Compound	System	Theory	Remark	Result
initially bare amorphous HfO2, after adsorbing 0.8 HCl per nm²	1.20 nm² cell	r2SCAN+rVV10	one patch of a glass that a learned potential made	mean Bader charge before the modification (surface O bonded to 1 H of the added atoms) -1.26 e; mean Bader charge after the modification (surface O bonded to 1 H of the added atoms) -1.31 e; mean length of the intact back bonds to Hf before the modification (surface O bonded to 1 H of the added atoms) 1.986 Å; mean length of the intact back bonds to Hf after the modification (surface O bonded to 1 H of the added atoms) 2.174 Å
AlN(10-10), with one OH on each top Al and one H on each top N, after adsorbing 8.6 HCl per nm²	A = 0.93 nm² per surface cell	r2SCAN+rVV10	a rebuilt layer, which a real surface needn't reach; the starting surface has a lower form	mean Bader charge before the modification (lifted surface N bonded to 2 H of the added atoms) -2.09 e; mean Bader charge after the modification (lifted surface N bonded to 2 H of the added atoms) -1.12 e